Crystal, Space group, System, Theory, V/N [Å³ per atom]
trigonal Ga₂AlN₂Sb, P3m1, -, DFT-HSE06, 16
trigonal MgCd₅S₂Te₄, P3m1, at a pressure of 3 GPa, TM, 29
tetragonal Pb₂SeTe, P4/nmm, under biaxial strain of +1.6% in the (001) plane, DFT-PBEsol, 32
trigonal In₂Ga₂PAs₃, P3m1, at a pressure of 6 GPa, PET-MAD-S 1.6 (machine-learned potential), 23